DFT results

According to MACE-MPA-0 (machine-learned potential), Eu2STe (P4/mmm) has a shear modulus (Hill average) of 26.73 GPa, a Young's modulus (Hill average) of 66.12 GPa, an elastic constant C11 of 74.67 GPa, an elastic constant C12 of 34.76 GPa, an elastic constant C13 of 13.56 GPa and an elastic constant C33 of 103.6 GPa.
At the MACE-MPA-0 (machine-learned potential) level, Al4SiO8 (C2/m) shows a shear modulus (Hill average) of 107.3 GPa, a Young's modulus (Hill average) of 270.2 GPa, a Poisson's ratio (Hill average) of 0.259, a longitudinal speed of sound in a polycrystal of 9.796 km/s, a transverse speed of sound in a polycrystal of 5.585 km/s and an elastic Debye temperature of 863.5 K.
At the GGA-PBEsol level, MgHgPb2P4 (I-4, tetragonal) (keeping the MgHgSn2P4 lattice) shows a shear modulus (Hill average) of 21.72 GPa, a Young's modulus (Hill average) of 59.18 GPa, an elastic constant C11 of 89.16 GPa, an elastic constant C12 of 64.18 GPa, an elastic constant C13 of 62.51 GPa and an elastic constant C33 of 86.74 GPa.
According to MACE-MPA-0 (machine-learned potential), Ta3VN5 (Cm, monoclinic) has a shear modulus (Hill average) of 98.45 GPa, a Young's modulus (Hill average) of 258.5 GPa, a Poisson's ratio (Hill average) of 0.313, a longitudinal speed of sound in a polycrystal of 5.679 km/s, a transverse speed of sound in a polycrystal of 2.963 km/s and an elastic Debye temperature of 444.8 K.
At the PET-OMAD-S (machine-learned potential) level, AgGe2P3 (Imm2, orthorhombic) shows a shear modulus (Hill average) of 33.52 GPa, a Young's modulus (Hill average) of 88.11 GPa, a Poisson's ratio (Hill average) of 0.314, a longitudinal speed of sound in a polycrystal of 5.159 km/s, a transverse speed of sound in a polycrystal of 2.685 km/s and an elastic Debye temperature of 326.3 K.
According to PET-OMat-S (machine-learned potential), Zn2Sn2As3P (C2) has a shear modulus (Hill average) of 30.81 GPa, a Young's modulus (Hill average) of 77.82 GPa, a Poisson's ratio (Hill average) of 0.263, a longitudinal speed of sound in a polycrystal of 4.345 km/s, a transverse speed of sound in a polycrystal of 2.464 km/s and an elastic Debye temperature of 277.0 K.
According to PET-MAD-S 1.6+D3(BJ) (machine-learned potential), HfTeSe4 (C2/m, monoclinic) has a shear modulus (Hill average) of 17.37 GPa, a Young's modulus (Hill average) of 42.86 GPa and a Poisson's ratio (Hill average) of 0.233.
At the MACE-MPA-0 (machine-learned potential) level, CaGa2GeO6 (R-3, rhombohedral) shows a shear modulus (Hill average) of 52.69 GPa, a Young's modulus (Hill average) of 135.6 GPa, an elastic constant C11 of 269.4 GPa, an elastic constant C12 of 107.2 GPa, an elastic constant C13 of 34.86 GPa and an elastic constant C33 of 139.8 GPa.
According to GGA-PBEsol, CdGa2O4 (P-42m) has a shear modulus (Hill average) of 29.35 GPa, a Young's modulus (Hill average) of 79.88 GPa, an elastic constant C11 of 112.7 GPa, an elastic constant C12 of 98.21 GPa and an elastic constant C13 of 72.41 GPa.
At the SevenNet-0 (machine-learned potential) level, Y3Co7Pt2 (R-3m, rhombohedral) shows a shear modulus (Hill average) of 28.27 GPa, a Young's modulus (Hill average) of 78.75 GPa, an elastic constant C11 of 164.5 GPa, an elastic constant C12 of 128.6 GPa, an elastic constant C13 of 83.51 GPa and an elastic constant C33 of 186.5 GPa.
At the GGA-PBEsol level, RbScTe2 (R-3m, rhombohedral) shows a shear modulus (Hill average) of 19.28 GPa, a Young's modulus (Hill average) of 48.37 GPa, an elastic constant C11 of 59.05 GPa, an elastic constant C12 of 17.13 GPa and an elastic constant C13 of 20.89 GPa.
At the Stillinger-Weber (force field) level, HgZn2S2Se (R3m, rhombohedral) shows a shear modulus (Hill average) of 25.85 GPa, a Young's modulus (Hill average) of 69.72 GPa, an elastic constant C11 of 107.4 GPa, an elastic constant C12 of 58.08 GPa, an elastic constant C13 of 58.71 GPa and an elastic constant C33 of 126.4 GPa.
According to r2SCAN+D3(BJ), GeS2 (P42/nmc, tetragonal) has a shear modulus (Hill average) of 19.21 GPa, a Young's modulus (Hill average) of 48.43 GPa, an elastic constant C11 of 156.2 GPa, an elastic constant C12 of -3.05 GPa and an elastic constant C13 of 12.38 GPa. As measured, GeS2 (amorphous) has a shear modulus of 8.9 GPa and a Young's modulus of 20 GPa.
At the SevenNet-0 (machine-learned potential) level, Zn2SnSiO6 (R3, rhombohedral) shows a shear modulus (Hill average) of 91.35 GPa, a Young's modulus (Hill average) of 237.8 GPa, an elastic constant C11 of 358.4 GPa, an elastic constant C12 of 162.6 GPa, an elastic constant C13 of 122.2 GPa and an elastic constant C33 of 286.0 GPa.
At the GGA-PBEsol level, Cd2SnS3 (C2/m, monoclinic) (C2/m site ordering) shows a shear modulus (Hill average) of 30.36 GPa, a Young's modulus (Hill average) of 80.16 GPa, a highest zone-centre vibration of the computed cell of 246.8 cm⁻¹, an energy relative to the Immm order of -9.515 meV/atom, a Poisson's ratio (Hill average) of 0.320 and a longitudinal speed of sound in a polycrystal of 4.449 km/s.
According to PET-OMat-S (machine-learned potential), Ca2CuGa3Al4 (P-4m2) has a shear modulus (Hill average) of 27.86 GPa, a Young's modulus (Hill average) of 72.34 GPa, an elastic constant C11 of 95.98 GPa, an elastic constant C12 of 34.55 GPa, an elastic constant C13 of 38.61 GPa and an elastic constant C33 of 127.8 GPa.
At the EAM (force field) level, Co5PtCu (I4mm, tetragonal) shows a shear modulus (Hill average) of 55.64 GPa, a Young's modulus (Hill average) of 150.6 GPa, an elastic constant C11 of 256.7 GPa, an elastic constant C12 of 102.8 GPa, an elastic constant C13 of 156.2 GPa and an elastic constant C33 of 194.1 GPa.
At the r2SCAN meta-GGA level, MoCu3Te4 (P-43m, cubic) (remark: doubtful: the cells may be in different spin or electronic states, so their differences needn't come from the stated change) shows a shear modulus (Hill average) of 15.30 GPa, a Young's modulus (Hill average) of 39.28 GPa, an elastic constant C11 of 42.32 GPa and an elastic constant C12 of 24.18 GPa.
At the SevenNet-l3i5 (machine-learned potential) level, CuCoAl2 (P4/mmm, tetragonal) shows a shear modulus (Hill average) of 40.44 GPa, a Young's modulus (Hill average) of 112.3 GPa, an elastic constant C11 of 254.7 GPa, an elastic constant C12 of 100.8 GPa, an elastic constant C13 of 146.6 GPa and an elastic constant C33 of 218.6 GPa.
At the DFT-LDA level, Ba2Sc2Sn2O (I4/mmm, tetragonal) shows a shear modulus (Hill average) of 30.24 GPa, a Young's modulus (Hill average) of 74.96 GPa, an elastic constant C11 of 96.19 GPa, an elastic constant C12 of 47.28 GPa, an elastic constant C13 of 21.72 GPa and an elastic constant C33 of 70.88 GPa.
According to MACE-MPA-0 (machine-learned potential), MgAlInGeO6 (R3, rhombohedral) has a shear modulus (Hill average) of 87.90 GPa, a Young's modulus (Hill average) of 224.6 GPa, an elastic constant C11 of 321.6 GPa, an elastic constant C12 of 125.6 GPa, an elastic constant C13 of 86.63 GPa and an elastic constant C33 of 281.5 GPa.
At the PET-OMat-S (machine-learned potential) level, RhCuAl2 (P4/mmm, tetragonal) shows a shear modulus (Hill average) of 54.13 GPa, a Young's modulus (Hill average) of 144.6 GPa, an elastic constant C11 of 177.8 GPa, an elastic constant C12 of 128.0 GPa, an elastic constant C13 of 133.2 GPa and an elastic constant C33 of 176.4 GPa.
According to PET-MAD-S 1.6 (machine-learned potential), TaSi4C5 (P3m1, trigonal) (remark: doubtful: the cell is unstable against strain in DFT) has a shear modulus (Hill average) of 142.7 GPa, a Young's modulus (Hill average) of 348.3 GPa, an elastic constant C11 of 428.4 GPa, an elastic constant C12 of 94.23 GPa, an elastic constant C13 of 84.50 GPa and an elastic constant C33 of 484.9 GPa.
At the PET-OMAD-S (machine-learned potential) level, In4Al2P3As3 (P3m1, trigonal) shows a shear modulus (Hill average) of 29.50 GPa, a Young's modulus (Hill average) of 76.62 GPa, an elastic constant C11 of 108.9 GPa, an elastic constant C12 of 44.13 GPa, an elastic constant C13 of 36.35 GPa and an elastic constant C33 of 119.0 GPa.